DFT results

formula, symmetry, case, method, ionization energy [eV]
Cu3InO2, Cmce, "(110) face, film 9.2 angstroms in thickness", HSEsol, 5.03
YCuO3, Pnma, "(100) surface, 12.4 Å film", HSE06 hybrid DFT, 6.78